DFT results

Task: estimate the r²SCAN+rVV10 result for a free-standing (011) slab of polar orthorhombic (Pca21) ZrO2 with 6 cation layers (polar axis ∥ c, adsorbate-free) (remark: not checked against measurements).
Answer: E(parent bulk) − E(monoclinic P21/c bulk) 34.8 meV per cation

Q: What does PBEsol on r²SCAN+rVV10 geometries give for a free-standing (001) slab of polar orthorhombic (Pca21) Hf0.5Zr0.5O2 with 4 cation layers (polar axis along c, alternating Hf and Zr planes, 2 H2O adsorbed per 26 Å² surface cell on each side) (remark: not checked against measurements)?
A: The E(parent bulk) − E(monoclinic P21/c bulk) is 55.8 meV per cation.